Simulation summary

According to DFT (LDA), RuNi (space group C2/m) has a mean density of states in a window of roughly ±0.2 eV centred on E_F of 1.112 states/eV per atom and a mean carrier speed at the Fermi energy of 3.424 10⁵ m/s.
At the DFT-PBEsol level, the KLaC2O6 (100) surface (space group Pmn21) (7.7 Å thick film) shows an average distance from each atom to its closest neighbor of 1.521 Å, a slab thickness between the outermost nuclei of 7.194 Å and a shortest interatomic distance d_min of 1.236 Å.
At the DFT (LDA) level, a neutral Bi-site vacancy (6-fold site) in Rb2Bi3 (space group Fmmm) (30-site supercell) shows a mean density of states in a window of roughly ±0.4 eV centred on E_F of 0.496 states/eV per atom.
According to DFT-PBE, the (001) surface of tetragonal scheelite BiVO4 (space group I41/a) (11.6 Å film) (remark: doubtful: it includes the strain energy of another functional's geometry) has a γ_surf of 0.43 J/m².
According to HSE06@PBE, the (11-20) face of CaZrO3 (calcium zirconate) (space group P3m1) (7.1 Å thick film) has a calculated E_gap of 4.80 eV.
According to DFT (LDA), a (010) film of Be3ZnO4 (about 10 Å thick (on the ordered crystal's own axes), with Se for the outermost O) has a calculated E_gap of 0.00 eV.
At the DFT-PBEsol level, the bcc gold (110) surface (9.2 Å thick film) (remark: doubtful) shows a mean density of states in a window of roughly ±0.2 eV centred on E_F of 0.312 states/eV per atom.
At the DFT-PBE level, AgCuAl (space group I4mm) shows an a of 3.156 Å, a length of lattice vector c of 8.908 Å, a crystallographic density D_x of 7.425 g cm⁻³, an average distance from each atom to its closest neighbor of 2.622 Å and a shortest interatomic distance d_min of 2.560 Å.
According to DFT-PBE, the (100) surface of CoMoGe2 (space group P21) (4.8 Å film) (remark: doubtful: it includes the strain energy of another functional's geometry) has a γ_surf of 1.18 J/m².
At the DFT-PBE level, the (10-10) surface of CsInI2 (space group P-3m1) (4.5 Å film) shows an average distance from each atom to its closest neighbor of 3.505 Å, a slab thickness between the outermost nuclei of 2.115 Å and a shortest interatomic distance d_min of 3.427 Å.
According to PBE+D3(BJ), a two-dimensional structure of NbSe2 (niobium diselenide) (space group P63/mmc) (1-layer-thick film) has an energy of cleavage of 0.56 J/m².
At the DFT-PBEsol level, Ge3Si3N8 (space group Pm) shows an average nearest-neighbor distance around Ge (CN = 4) of 1.828 Å.